{"compound": "Ge7C", "space_group": "P-43m, No. 215", "system": "As substituting for C, 1 of 4 replaced", "method": "BLYP", "density of states within about 0.4 eV of the Fermi level [states/eV per atom]": 0.121}
{"compound": "ZrTiSi4", "space_group": "Amm2, No. 38", "system": "neutral Si vacancy (site 4 of 4), simulation box of 30 atoms", "method": "PBEsol", "density of states within about 0.4 eV of the Fermi level [states/eV per atom]": 0.302}
{"compound": "Nb6AlGa", "space_group": "Pm-3", "system": "Pb substituting for Ga, 1 in 4", "method": "r2SCAN", "density of states within about 0.4 eV of the Fermi level [states/eV per atom]": 1.151}
{"compound": "ZrTi3Si4", "space_group": "Pm", "system": "W substituting for Zr, 1 in 4", "method": "LDA", "density of states within about 0.4 eV of the Fermi level [states/eV per atom]": 0.407}
{"compound": "HfTa2Nb2C5", "space_group": "Cm, No. 8", "method": "revPBE", "density of states within about 0.4 eV of the Fermi level [states/eV per atom]": 0.296}
{"compound": "In3AsSb2", "space_group": "P3m1", "system": "Pb substituting for In (next to 1 As and 3 Sb), 1 in 12", "method": "PBE", "density of states within about 0.4 eV of the Fermi level [states/eV per atom]": 0.125}
{"compound": "TaGeSi", "space_group": "I4mm, No. 107", "method": "PBE", "density of states within about 0.4 eV of the Fermi level [states/eV per atom]": 0.276}
{"compound": "TiW2", "space_group": "Cmmm, No. 65", "system": "neutral Ti vacancy, simulation box of 36 atoms", "method": "PBE", "density of states within about 0.4 eV of the Fermi level [states/eV per atom]": 0.950}